{"compound": "Cl-covered Si(001)-2×1, strained by −1.5% in its plane", "system": "reaction GeH4(g) + Cl* → H* + GeH3Cl(g) (exchange with a surface group; the two bonds swap partners) at a surface Si atom, 2.29 nm² cell", "method": "transition-state theory on ωB97M-V//r2SCAN+rVV10 with a CCSD(T) cluster correction", "remark": "not checked against measurements", "log10 of the number of barrier crossings per second per free site from the gas at 1 Torr, 400 °C": -10.1, "log10 of the number of barrier crossings per second per free site from the gas at 1 Torr, 600 °C": -7.1, "log10 of the number of barrier crossings per second per free site from the gas at 1 Torr, 800 °C": -5.1, "log10 of the number of barrier crossings per second per free site from the gas at 1 Torr, 1000 °C": -3.7}
{"compound": "F-terminated α-cristobalite SiO2(101) (4.9 F nm⁻²)", "system": "etch step (*O)2SiF2 + COF2(g) → (*O)SiF3 + *OCOF (COF2 breaking the Si-O back bond; once the site has reacted with 1 HF), simulation cell of 1.63 nm²", "method": "transition-state theory on HSE06-D3(BJ)//r2SCAN+rVV10", "remark": "r2SCAN+rVV10 missed its lab check on barriers", "decadic logarithm of the barrier-crossing frequency per vacant site in s⁻¹ from the gas at 1 Torr and 25 °C": -32.4, "decadic logarithm of the barrier-crossing frequency per vacant site in s⁻¹ from the gas at 1 Torr and 250 °C": -18.5, "decadic logarithm of the barrier-crossing frequency per vacant site in s⁻¹ from the gas at 1 Torr and 600 °C": -10.8, "decadic logarithm of the barrier-crossing rate constant in s⁻¹ from the adsorbed state at 25 °C": -24.6, "decadic logarithm of the barrier-crossing rate constant in s⁻¹ from the adsorbed state at 250 °C": -9.6}